compound & space group & system & functional & remark & result & expt. \\
\hline
h-MgO & - & temperature: 300 & DFT (r2SCAN) & - & r2SCAN-BTE phonon thermal conductivity at room temperature, maximised over all directions 128.02 W/m·K; average LTC at room temperature excluding isotope scattering, from r2SCAN Boltzmann transport calculations 88.31 W/m·K; proportion of heat-carrying phonon scattering due to four-phonon interactions in an r2SCAN BTE calculation at room temperature 5.0 %; r2SCAN BTE mean free path Λ$_{50}$ at 50% thermal conductivity accumulation at room temperature 84.3 nm; BTE-calculated LTC along the a axis at room temperature using r2SCAN 58.48 W/m·K; lattice thermal conductivity along the b axis at room temperature (BTE, r2SCAN) 58.48 W/m·K & MgO (cubic, Fm-3m): thermal conductivity = 37.7 W/(m K) (311 K) \\
Pb$_4$Sn$_2$TaSbO$_{13}$ & P2$_1$ & temperature: 300 & DFT (r2SCAN) & - & r2SCAN-BTE phonon thermal conductivity at room temperature, maximised over all directions 1.02 W/m·K; average LTC at room temperature excluding isotope scattering, from r2SCAN Boltzmann transport calculations 0.97 W/m·K; proportion of heat-carrying phonon scattering due to four-phonon interactions in an r2SCAN BTE calculation at room temperature 21.0 %; r2SCAN BTE mean free path Λ$_{50}$ at 50% thermal conductivity accumulation at room temperature 0.9 nm; BTE-calculated LTC along the a axis at room temperature using r2SCAN 0.88 W/m·K; lattice thermal conductivity along the b axis at room temperature (BTE, r2SCAN) 0.99 W/m·K & - \\
KMo$_2$O$_4$ & P$\bar{1}$ & temperature: 300 & DFT (r2SCAN) & - & r2SCAN-BTE phonon thermal conductivity at room temperature, maximised over all directions 9.10 W/m·K; average LTC at room temperature excluding isotope scattering, from r2SCAN Boltzmann transport calculations 6.72 W/m·K; proportion of heat-carrying phonon scattering due to four-phonon interactions in an r2SCAN BTE calculation at room temperature 5.2 %; r2SCAN BTE mean free path Λ$_{50}$ at 50% thermal conductivity accumulation at room temperature 20.6 nm; BTE-calculated LTC along the a axis at room temperature using r2SCAN 9.09 W/m·K; lattice thermal conductivity along the b axis at room temperature (BTE, r2SCAN) 8.25 W/m·K & - \\
CdBeO$_2$ & I$\bar{4}$2d & - & DFT (r2SCAN) & - & r2SCAN-BTE phonon thermal conductivity at room temperature, maximised over all directions 8.99 W/m·K & - \\
ZnBe4Te4Se & R3m & temperature: 300 & DFT (r2SCAN) & - & r2SCAN-BTE phonon thermal conductivity at room temperature, maximised over all directions 33.07 W/m·K; average LTC at room temperature excluding isotope scattering, from r2SCAN Boltzmann transport calculations 34.00 W/m·K; proportion of heat-carrying phonon scattering due to four-phonon interactions in an r2SCAN BTE calculation at room temperature 9.0 %; r2SCAN BTE mean free path Λ$_{50}$ at 50% thermal conductivity accumulation at room temperature 114.8 nm; BTE-calculated LTC along the a axis at room temperature using r2SCAN 33.07 W/m·K; lattice thermal conductivity along the b axis at room temperature (BTE, r2SCAN) 33.07 W/m·K & - \\
LiBe$_2$GaSe$_4$ & I$\bar{4}$ & temperature: 300 & r2SCAN+rVV10 & - & r2SCAN-BTE phonon thermal conductivity at room temperature, maximised over all directions 19.82 W/m·K; average LTC at room temperature excluding isotope scattering, from r2SCAN Boltzmann transport calculations 20.65 W/m·K; proportion of heat-carrying phonon scattering due to four-phonon interactions in an r2SCAN BTE calculation at room temperature 6.2 %; r2SCAN BTE mean free path Λ$_{50}$ at 50% thermal conductivity accumulation at room temperature 142.6 nm; BTE-calculated LTC along the a axis at room temperature using r2SCAN 19.82 W/m·K; lattice thermal conductivity along the b axis at room temperature (BTE, r2SCAN) 19.82 W/m·K & - \\
Ag$_2$ZnSnO$_4$ & P2/m & temperature: 300, grain: 50 & DFT (r2SCAN) & - & r2SCAN-BTE phonon thermal conductivity at room temperature, maximised over all directions 16.85 W/m·K; average LTC at room temperature excluding isotope scattering, from r2SCAN Boltzmann transport calculations 10.19 W/m·K; proportion of heat-carrying phonon scattering due to four-phonon interactions in an r2SCAN BTE calculation at room temperature 19.2 %; r2SCAN BTE mean free path Λ$_{50}$ at 50% thermal conductivity accumulation at room temperature 64.8 nm; BTE-calculated LTC along the a axis at room temperature using r2SCAN 5.73 W/m·K; lattice thermal conductivity along the b axis at room temperature (BTE, r2SCAN) 7.64 W/m·K & - \\
GaAlSb$_2$ & I$\bar{4}$2d & - & r2SCAN+rVV10 & - & r2SCAN-BTE phonon thermal conductivity at room temperature, maximised over all directions 42.52 W/m·K & - \\
ZnBeS$_2$ & I$\bar{4}$2d & temperature: 300 & r2SCAN+rVV10 & - & r2SCAN-BTE phonon thermal conductivity at room temperature, maximised over all directions 22.55 W/m·K; average LTC at room temperature excluding isotope scattering, from r2SCAN Boltzmann transport calculations 23.60 W/m·K; proportion of heat-carrying phonon scattering due to four-phonon interactions in an r2SCAN BTE calculation at room temperature 7.2 %; r2SCAN BTE mean free path Λ$_{50}$ at 50% thermal conductivity accumulation at room temperature 260.2 nm; BTE-calculated LTC along the a axis at room temperature using r2SCAN 22.55 W/m·K; lattice thermal conductivity along the b axis at room temperature (BTE, r2SCAN) 22.55 W/m·K & - \\
CuSbTeSe & Pnma & temperature: 300 & r2SCAN+rVV10 & - & r2SCAN-BTE phonon thermal conductivity at room temperature, maximised over all directions 2.39 W/m·K; average LTC at room temperature excluding isotope scattering, from r2SCAN Boltzmann transport calculations 1.79 W/m·K; proportion of heat-carrying phonon scattering due to four-phonon interactions in an r2SCAN BTE calculation at room temperature 13.7 %; r2SCAN BTE mean free path Λ$_{50}$ at 50% thermal conductivity accumulation at room temperature 51.6 nm; BTE-calculated LTC along the a axis at room temperature using r2SCAN 1.97 W/m·K; lattice thermal conductivity along the b axis at room temperature (BTE, r2SCAN) 2.39 W/m·K & - \\
Zn$_3$TeS$_2$ & Cmc2$_1$ & temperature: 300 & r2SCAN+rVV10 & - & r2SCAN-BTE phonon thermal conductivity at room temperature, maximised over all directions 15.54 W/m·K; average LTC at room temperature excluding isotope scattering, from r2SCAN Boltzmann transport calculations 15.88 W/m·K; proportion of heat-carrying phonon scattering due to four-phonon interactions in an r2SCAN BTE calculation at room temperature 19.6 %; r2SCAN BTE mean free path Λ$_{50}$ at 50% thermal conductivity accumulation at room temperature 249.1 nm; BTE-calculated LTC along the a axis at room temperature using r2SCAN 14.54 W/m·K; lattice thermal conductivity along the b axis at room temperature (BTE, r2SCAN) 14.33 W/m·K & - \\
HfZrS$_6$ & Pm & temperature: 300 & r2SCAN+rVV10 & - & r2SCAN-BTE phonon thermal conductivity at room temperature, maximised over all directions 21.46 W/m·K; average LTC at room temperature excluding isotope scattering, from r2SCAN Boltzmann transport calculations 11.20 W/m·K; proportion of heat-carrying phonon scattering due to four-phonon interactions in an r2SCAN BTE calculation at room temperature 9.0 %; r2SCAN BTE mean free path Λ$_{50}$ at 50% thermal conductivity accumulation at room temperature 73.8 nm; BTE-calculated LTC along the a axis at room temperature using r2SCAN 10.16 W/m·K; lattice thermal conductivity along the b axis at room temperature (BTE, r2SCAN) 21.46 W/m·K & - \\
Pd$_2$TiO$_6$ & P2$_1$/m & temperature: 300 & DFT (r2SCAN) & - & r2SCAN-BTE phonon thermal conductivity at room temperature, maximised over all directions 45.31 W/m·K; average LTC at room temperature excluding isotope scattering, from r2SCAN Boltzmann transport calculations 23.11 W/m·K; proportion of heat-carrying phonon scattering due to four-phonon interactions in an r2SCAN BTE calculation at room temperature 7.4 %; r2SCAN BTE mean free path Λ$_{50}$ at 50% thermal conductivity accumulation at room temperature 73.6 nm; BTE-calculated LTC along the a axis at room temperature using r2SCAN 15.54 W/m·K; lattice thermal conductivity along the b axis at room temperature (BTE, r2SCAN) 45.31 W/m·K & - \\
SiS2 & Pna21 & temperature: 300 & DFT (r2SCAN) & - & r2SCAN-BTE phonon thermal conductivity at room temperature, maximised over all directions 8.33 W/m·K; average LTC at room temperature excluding isotope scattering, from r2SCAN Boltzmann transport calculations 7.18 W/m·K; proportion of heat-carrying phonon scattering due to four-phonon interactions in an r2SCAN BTE calculation at room temperature 13.3 %; r2SCAN BTE mean free path Λ$_{50}$ at 50% thermal conductivity accumulation at room temperature 49.0 nm; BTE-calculated LTC along the a axis at room temperature using r2SCAN 7.13 W/m·K; lattice thermal conductivity along the b axis at room temperature (BTE, r2SCAN) 5.83 W/m·K & - \\
PbTeO$_3$ & P4$_1$ & temperature: 300 & DFT (r2SCAN) & - & r2SCAN-BTE phonon thermal conductivity at room temperature, maximised over all directions 0.75 W/m·K; average LTC at room temperature excluding isotope scattering, from r2SCAN Boltzmann transport calculations 0.71 W/m·K; proportion of heat-carrying phonon scattering due to four-phonon interactions in an r2SCAN BTE calculation at room temperature 20.4 %; r2SCAN BTE mean free path Λ$_{50}$ at 50% thermal conductivity accumulation at room temperature 8.1 nm; BTE-calculated LTC along the a axis at room temperature using r2SCAN 0.69 W/m·K; lattice thermal conductivity along the b axis at room temperature (BTE, r2SCAN) 0.69 W/m·K & - \\
CuBeAlO$_3$ & R3m & temperature: 300, grain: 20 & DFT (r2SCAN) & - & r2SCAN-BTE phonon thermal conductivity at room temperature, maximised over all directions 73.62 W/m·K; average LTC at room temperature excluding isotope scattering, from r2SCAN Boltzmann transport calculations 70.76 W/m·K; proportion of heat-carrying phonon scattering due to four-phonon interactions in an r2SCAN BTE calculation at room temperature 6.6 %; r2SCAN BTE mean free path Λ$_{50}$ at 50% thermal conductivity accumulation at room temperature 66.9 nm; BTE-calculated LTC along the a axis at room temperature using r2SCAN 73.62 W/m·K; lattice thermal conductivity along the b axis at room temperature (BTE, r2SCAN) 73.62 W/m·K & - \\
InGaS$_2$ & R3m & temperature: 300 & r2SCAN+rVV10 & - & r2SCAN-BTE phonon thermal conductivity at room temperature, maximised over all directions 21.70 W/m·K; average LTC at room temperature excluding isotope scattering, from r2SCAN Boltzmann transport calculations 15.44 W/m·K; proportion of heat-carrying phonon scattering due to four-phonon interactions in an r2SCAN BTE calculation at room temperature 13.1 %; r2SCAN BTE mean free path Λ$_{50}$ at 50% thermal conductivity accumulation at room temperature 79.5 nm; BTE-calculated LTC along the a axis at room temperature using r2SCAN 21.70 W/m·K; lattice thermal conductivity along the b axis at room temperature (BTE, r2SCAN) 21.70 W/m·K & - \\
Pd$_3$SnO$_8$ & Pmn2$_1$ & - & DFT (r2SCAN) & - & r2SCAN-BTE phonon thermal conductivity at room temperature, maximised over all directions 56.34 W/m·K & - \\
MgB$_2$C$_2$ & Pnnm & temperature: 300 & DFT (r2SCAN) & - & r2SCAN-BTE phonon thermal conductivity at room temperature, maximised over all directions 81.77 W/m·K; average LTC at room temperature excluding isotope scattering, from r2SCAN Boltzmann transport calculations 56.23 W/m·K; proportion of heat-carrying phonon scattering due to four-phonon interactions in an r2SCAN BTE calculation at room temperature 4.3 %; r2SCAN BTE mean free path Λ$_{50}$ at 50% thermal conductivity accumulation at room temperature 22.1 nm; BTE-calculated LTC along the a axis at room temperature using r2SCAN 52.58 W/m·K; lattice thermal conductivity along the b axis at room temperature (BTE, r2SCAN) 12.31 W/m·K & - \\
NbF$_4$ & I4/mmm & temperature: 300 & r2SCAN+rVV10 & without scattering by spins & r2SCAN-BTE phonon thermal conductivity at room temperature, maximised over all directions 5.67 W/m·K; average LTC at room temperature excluding isotope scattering, from r2SCAN Boltzmann transport calculations 4.38 W/m·K; BTE-calculated LTC along the a axis at room temperature using r2SCAN 5.67 W/m·K; lattice thermal conductivity along the b axis at room temperature (BTE, r2SCAN) 5.67 W/m·K; κ$_{ph}$ ∥ c (300 K, BTE, r2SCAN) 1.79 W/m·K & - \\
4H-AlN & P63mc & temperature: 300 & DFT (r2SCAN) & - & r2SCAN-BTE phonon thermal conductivity at room temperature, maximised over all directions 256.86 W/m·K; average LTC at room temperature excluding isotope scattering, from r2SCAN Boltzmann transport calculations 240.64 W/m·K; proportion of heat-carrying phonon scattering due to four-phonon interactions in an r2SCAN BTE calculation at room temperature 2.0 %; r2SCAN BTE mean free path Λ$_{50}$ at 50% thermal conductivity accumulation at room temperature 183.0 nm; BTE-calculated LTC along the a axis at room temperature using r2SCAN 256.86 W/m·K; lattice thermal conductivity along the b axis at room temperature (BTE, r2SCAN) 256.86 W/m·K & AlN (wurtzite, P63mc): thermal conductivity = 2.5 W/(cm K) (single crystal, 300 K) \\
NiPS & Pbcn & temperature: 300 & r2SCAN+rVV10 & - & r2SCAN-BTE phonon thermal conductivity at room temperature, maximised over all directions 29.81 W/m·K; average LTC at room temperature excluding isotope scattering, from r2SCAN Boltzmann transport calculations 19.34 W/m·K; proportion of heat-carrying phonon scattering due to four-phonon interactions in an r2SCAN BTE calculation at room temperature 4.9 %; r2SCAN BTE mean free path Λ$_{50}$ at 50% thermal conductivity accumulation at room temperature 76.0 nm; BTE-calculated LTC along the a axis at room temperature using r2SCAN 1.77 W/m·K; lattice thermal conductivity along the b axis at room temperature (BTE, r2SCAN) 24.85 W/m·K & - \\
ZrSn$_2$O$_6$ & Cmmm & temperature: 300 & DFT (r2SCAN) & - & r2SCAN-BTE phonon thermal conductivity at room temperature, maximised over all directions 37.56 W/m·K; average LTC at room temperature excluding isotope scattering, from r2SCAN Boltzmann transport calculations 28.46 W/m·K; proportion of heat-carrying phonon scattering due to four-phonon interactions in an r2SCAN BTE calculation at room temperature 4.0 %; r2SCAN BTE mean free path Λ$_{50}$ at 50% thermal conductivity accumulation at room temperature 65.6 nm; BTE-calculated LTC along the a axis at room temperature using r2SCAN 22.95 W/m·K; lattice thermal conductivity along the b axis at room temperature (BTE, r2SCAN) 22.27 W/m·K & - \\
ZnBeMn$_2$Ga$_4$Mo$_3$O$_{16}$ & P3m1 & temperature: 300 & DFT (r2SCAN) & without scattering by spins & r2SCAN-BTE phonon thermal conductivity at room temperature, maximised over all directions 12.05 W/m·K; average LTC at room temperature excluding isotope scattering, from r2SCAN Boltzmann transport calculations 10.83 W/m·K; BTE-calculated LTC along the a axis at room temperature using r2SCAN 12.05 W/m·K; lattice thermal conductivity along the b axis at room temperature (BTE, r2SCAN) 12.05 W/m·K; κ$_{ph}$ ∥ c (300 K, BTE, r2SCAN) 8.03 W/m·K & - \\